DFT results

compound & symmetry & case & method & remark & result \\
\hline
hexagonal La2O3 & P-3m1 & Y on La's site, charge -1, spin 1/2, about Cs symmetry, nucleus: La with 7 O at 2.30 to 2.76 Å, 6.74 Å from the atom with the most spin & HSE06 & hardly checked against measurements for such a metal; the defect's images may have set the spin's place; the orbital term is left out, and may be large; the isotropic part lacks core polarization & isotropic ¹³⁹La hyperfine coupling a 16.7 MHz; axial ¹³⁹La hyperfine coupling b (A∥ = a + 2b) 0.27 MHz \\
In-Ga-Zn oxide (amorphous, 3:2:1 metal atomic ratio) & - & O atom (bonded to 1 In, 1 Ga and 1 Zn; 3.02 Å from the defect) at an O vacancy holding one H (charge -1; as H on metal; the missing O was bonded to 2 In, 1 Ga and 1 Zn; nearest metals Ga at 1.6 Å, In at 2.1 Å, In at 2.2 Å, Zn at 2.9 Å and Zn at 3.0 Å) & HSE06 on r2SCAN geometries & such values missed their lab check; a learned potential made the glass; it may ionize in a larger cell; metals trap two of the electrons, and in HSE06 such forms are almost never as stable as charge +1 & quadrupole coupling C_Q of ¹⁷O 4.47 MHz \\